Compound	Space group	System	Theory	Remark	Result
IO4Tl(100) surface	I41/a	8.8 Å film	r2SCAN	-	E_vac − E_VBM 7.23 eV
ordered Ta0.5Nb0.5W	P4mm	-	PBEsol	-	density of states within about 0.4 eV of the Fermi energy 0.666 states/eV per atom; energy relative to the composition-weighted average of NbW and TaW in their P4/nmm forms -0.962 meV per atom
AuCoS2(10-10) surface	R-3m	9.6 Å film	r2SCAN	-	surface energy γ 1.15 J m⁻²
ordered Al0.125Ga0.875B2	P6/mmm	-	r2SCAN	-	ρ 5.132 g/cm^3; mean nearest-neighbour distance 1.991 Å; a 6.097 Å; unit-cell edge length c 6.915 Å; average distance d_avg from Al to the 12 nearest atoms 2.431 Å; average distance d_avg from Ga to the 12 nearest atoms 2.472 Å
Al3GaInP5(100) surface	Imm2	7.8 Å film	optB88-vdW	-	calculated band-gap energy 1.37 eV
CoIn3Pd12	P4/mmm	point defect V_{Pd}^0 (site 5 of 5), 32-atom cell	PBEsol	-	average outward displacement of the defect's nearest neighbors -0.031 Å; largest displacement magnitude among host-lattice atoms 0.070 Å
KO2Tl	R-3m	point defect In_{Tl}, 1 in 13	r2SCAN	-	calculated widest gap in the density of states around EF 1.368 eV; calculated energy of the lowest unoccupied state relative to the highest occupied state 1.368 eV
Cu2SSe3SiZn(010) surface	Cm	7.7 Å film	r2SCAN+rVV10	-	surface energy γ 0.71 J m⁻²
CdHgTe5Zn3(11-20) surface	R3m	6.6 Å film	HISS	-	E_vac − E_VBM 5.90 eV
Ag4BaSb2(100) surface	P42/mnm	8.5 Å film	r2SCAN	-	mean nearest-neighbour distance 2.849 Å; extent of the slab's atomic coordinates along the surface normal 7.861 Å; shortest nearest-neighbor distance 2.652 Å
CrMnRuSb	F-43m	-	r2SCAN	doubtful: it includes the strain energy of another functional's geometry	ΔHf 0.09 eV per atom
Ca2Pt3RuSi4	P-4m2	point defect Ru_{Pt}^0 (5-fold site), 30-atom cell, from the pure elements	AM05	doubtful: it includes the strain energy of another functional's geometry	formation enthalpy 1.31 eV
Pd5Se2	P-1	S substituting for Se, 1 in 8	HSE06	doubtful: it includes the strain energy of another functional's geometry	substitutional energy 0.04 eV
N3NbTiZr	I4mm	point defect V_{Nb}^0, 30-atom cell	r2SCAN+rVV10	-	density of states within about 0.4 eV of the Fermi energy 0.306 states/eV per atom
BaCu2Mg	P63/mmc	-	optB86b-vdW	-	density of states within about 0.4 eV of the Fermi energy 0.525 states/eV per atom
SrIrSi	P4/nmm	(100) surface, 12.2 Å film	r2SCAN+SOC	-	density of states within about 0.2 eV of the Fermi energy 0.630 states/eV per atom
AsSbU	P4/nmm	point defect V_{U}^0, 24-atom cell	LDA	-	density of states within about 0.4 eV of the Fermi energy 1.892 states/eV per atom; spin polarization P close to the Fermi level 18.92 %; largest atomic spin magnetic moment 1.530 μB
CNSn2Zr4	P-3m1	point defect V_{Zr}^0 (next to 3 N), 32-atom cell, from the pure elements	PBEsol	doubtful	formation enthalpy 2.96 eV
Sc4InBiO	P21/m	neutral O vacancy, 28-atom cell, from the pure elements	HSE06	doubtful: it includes the strain energy of another functional's geometry	formation enthalpy 5.82 eV
GeLaMn	P4/nmm	point defect V_{Ge}^0, 24-atom cell, from the pure elements	PET-OMat-S (machine-learned potential)	-	formation enthalpy 3.13 eV
F4MgMn(001) surface	C2/c	7.3 Å film	vdW-DF2	-	largest atomic spin magnetic moment 4.527 μB
In2O5Sn	Cmcm	-	PBEsol	-	lowest zone-center optical phonon frequency (negative if imaginary) 84.17 cm⁻¹
CuInPd2	P4/mmm	point defect Cu_{Pd}^0, 32-atom cell	r2SCAN	-	density of states within about 0.4 eV of the Fermi energy 0.261 states/eV per atom
As2Be25Te27	Imm2	close pair	MACE-MPA-0+D3(BJ) (machine-learned potential)	-	pair binding energy (negative = bound) -0.384 eV
Ba2Bi2Zn	Cmc21	point defect Te_{Bi} (8-fold site), 1 in 12	PBEsol	doubtful	substitutional energy -1.10 eV
CdZn3O4	R-3m	neutral Zn vacancy (site 1 of 2), 32-atom cell	r2SCAN	-	net spin magnetization integrated over the cell 2 μB; largest atomic spin magnetic moment 0.170 μB
CuRhS4Si	Imma	point defect Pb_{Rh}, 1 in 4	HSE06	doubtful: it includes the strain energy of another functional's geometry	substitutional energy 3.55 eV
BaCdS2	Pnma	-	HISS	-	calculated min. direct gap 3.164 eV
HfCuGe2	P4/nmm	(101) surface, 3.5 Å film	r2SCAN+SOC	doubtful: it includes the strain energy of another functional's geometry	surface energy γ 1.50 J m⁻²
Cu2RuTa(100) surface	I4/mmm	7.3 Å film	r2SCAN+SOC	-	density of states within about 0.2 eV of the Fermi energy 0.574 states/eV per atom
GeI3In	Cmcm	point defect Mn_{In}, 1 in 6	HSEsol	-	calculated widest gap in the density of states around EF 1.868 eV; net spin magnetization integrated over the cell 4 μB; largest atomic spin magnetic moment 4.496 μB
CoCuNiTi(110) surface	P4mm	4.2 Å film	AM05	doubtful	largest atomic spin magnetic moment 0.002 μB